Computed values

Q: What does r2SCAN+rVV10 give for a Cl atom (bonded to Si of the surface) of reacted BCl3 (split into CH3BCl2 (with CH3 from the slab, with no bond to the surface) and Cl (on Si)) on amorphous SiO2 with surface densities of 2.1 OSi(CH3)3 and 2.1 OH per nm² (adsorbed at an areal density of 0.69/nm²) (remark: one small patch, and a learned potential made the glass; the surface is metastable, as it has a lower form; other products may be lower)?
A: The adsorbate–substrate bond distance d(Cl–Si) is 2.08 Å and the vertical offset Δz from the highest non-H atom of the pre-adsorption surface is 0.0 Å.

Task: estimate the r2SCAN+rVV10 result for a Cl atom (in Cl3Si; bonded to Si; one of 2 alike) of reacted Si2Cl6 (split into Cl3Si (on Pd), 2 × Cl (on Pd) and ClSi (on Pd)) on bare Pd(111) (coverage 0.95 per nm²) (remark: other products may be lower).
Answer: length of the Cl–Si bond 2.10 Å and vertical offset Δz from the highest non-H atom of the pre-adsorption surface 3.0 Å

Q: What does r2SCAN+rVV10 give for a Cl atom (bonded to Si; one of 3 alike) of intact adsorbed SiCl4 on a-HfO2 (6.7 F/nm²) (adsorbed at an areal density of 0.84/nm²) (remark: one small patch, and a learned potential made the glass; the surface is metastable, as it has a lower form; at best metastable, as a reacted form is lower)?
A: The length of the Cl–Si bond is 2.01 Å and the vertical offset Δz from the highest non-H atom of the pre-adsorption surface is 2.0 Å.

Q: What does r2SCAN+rVV10 give for a Cl atom (bonded to Si and Co of the surface) of reacted MoOCl4 (split into Cl2MoO (on Co and Si), Cl (on Si) and Cl (on Co and Si)) on bare CoSi2(111), ending in a Si-Co-Si trilayer (coverage 0.91 per nm²) (remark: other products may be lower)?
A: The adsorbate–substrate bond distance d(Cl–Si) is 2.14 Å, the adsorbate–substrate bond distance d(Cl–Co) is 2.42 Å and the vertical offset Δz from the highest non-H atom of the pre-adsorption surface is 1.7 Å.